Calculated properties

## Pt9Al2Sn in P-3m1
PBEsol results
C33: 391.6 GPa
C44: 89.35 GPa
Poisson's ratio (Hill): 0.326
polycrystalline longitudinal sound velocity: 4.604 km s⁻¹
polycrystalline shear wave velocity: 2.338 km s⁻¹
θ_D^el: 315.9 K

## Zr2SiSb3 in P-4m2, tetragonal
PBEsol results
C33: 216.3 GPa
C44: 58.75 GPa
direction-averaged Drude plasma frequency: 3.323 eV
intraband plasma frequency ω_p (E ∥ ab): 3.874 eV
intraband plasma frequency ω_p (E ∥ c): 1.762 eV
orientation-averaged ρλ product: 26.97 10⁻¹⁶ Ω m²

## Sb2S2Se in R-3m, rhombohedral
rVV10 results
C33: 44.19 GPa
C44: 23.28 GPa
Poisson's ratio (Hill): 0.255

## Pb4CGe3 in P-4m2, tetragonal
HSE06 results
C33: 73.95 GPa
C44: 33.25 GPa
Poisson's ratio (Hill): 0.280
polycrystalline longitudinal sound velocity: 3.289 km s⁻¹
polycrystalline shear wave velocity: 1.819 km s⁻¹
θ_D^el: 198.4 K

## Ca2YZn3 intermetallic in P4/mmm, tetragonal
PBEsol results
C33: 67.00 GPa
C44: 37.56 GPa
direction-averaged Drude plasma frequency: 4.478 eV
intraband plasma frequency ω_p (E ∥ ab): 4.663 eV
orientation-averaged ρλ product: 12.80 10⁻¹⁶ Ω m²
in-plane ρλ product: 11.96 10⁻¹⁶ Ω m²

## TaNb5Ir2 intermetallic in I4/mmm, tetragonal
PBEsol results
C33: 343.4 GPa
C44: 74.67 GPa
Poisson's ratio (Hill): 0.401
polycrystalline longitudinal sound velocity: 4.803 km s⁻¹
polycrystalline shear wave velocity: 1.955 km s⁻¹
θ_D^el: 257.9 K

## TiTa2W3 intermetallic in P4/mmm, tetragonal
PBEsol results
C33: 337.9 GPa
C44: 58.79 GPa
Poisson's ratio (Hill): 0.370
polycrystalline longitudinal sound velocity: 4.487 km s⁻¹
polycrystalline shear wave velocity: 2.040 km s⁻¹
θ_D^el: 270.6 K

## lanthanum iridium copper carbide La2IrCuC in P4/mmm, tetragonal
PBEsol results
C33: 397.4 GPa
C44: 21.68 GPa
direction-averaged Drude plasma frequency: 4.151 eV
intraband plasma frequency ω_p (E ∥ ab): 3.889 eV
intraband plasma frequency ω_p (E ∥ c): 4.630 eV
orientation-averaged ρλ product: 17.27 10⁻¹⁶ Ω m²

## rhodium platinum nickel germanide RhPtNi2Ge2 in P4mm, tetragonal
PBEsol results
C33: 347.3 GPa
C44: 54.68 GPa
direction-averaged Drude plasma frequency: 3.618 eV
intraband plasma frequency ω_p (E ∥ ab): 3.664 eV
intraband plasma frequency ω_p (E ∥ c): 3.525 eV
orientation-averaged ρλ product: 16.17 10⁻¹⁶ Ω m²

## CuAl3N2S2 in P-4m2, tetragonal
PBEsol results
C33: 154.2 GPa
C44: 68.91 GPa
Poisson's ratio (Hill): 0.317
polycrystalline longitudinal sound velocity: 7.677 km s⁻¹
polycrystalline shear wave velocity: 3.975 km s⁻¹
θ_D^el: 551.9 K

## yttrium scandium aluminum nitride Y2Sc2AlN5 in R3m, rhombohedral
CAM-B3LYP+SOC results
C33: 447.9 GPa
C44: 128.6 GPa
Poisson's ratio (Hill): 0.252
polycrystalline longitudinal sound velocity: 8.541 km s⁻¹
polycrystalline shear wave velocity: 4.920 km s⁻¹
θ_D^el: 710.1 K

## Ba2SF2 in P-3m1, trigonal
PBEsol results
C33: 88.03 GPa
C44: 28.87 GPa
Poisson's ratio (Hill): 0.297
polycrystalline longitudinal sound velocity: 4.285 km s⁻¹
polycrystalline shear wave velocity: 2.301 km s⁻¹
θ_D^el: 264.9 K